formula	theory	remark	E_sub (Ru replacing Si, solid Ru and Si as references) [eV]	ΔE_seg (this site minus the equivalent site at 4.5 Å depth) [eV]
Ru in place of one Si atom in the top plane of the Mo/Si-terminated tetragonal MoSi2(110) surface	rev-vdW-DF2	this method missed its lab check on pure metals	0.21	-2.92